First-principles data

[Ce(C₆H₄O₂)₂(OH)(H₂O)]²⁻ dianion in the aqueous phase, roughly trigonal prismatic, doublet, ligand bound by 4 phenolic O; ligand, in any protonation state: catecholate | ωB97M-V/SMD//B3LYP-D4 with no outer waters | lowest Wiberg bond order from Ce to the ligand's phenolic O: 0.39 | highest Wiberg bond order from Ce to the ligand's phenolic O: 0.55 | Ce-OH bond order (Wiberg): 0.69 | Ce–O(H2O) WBI: 0.17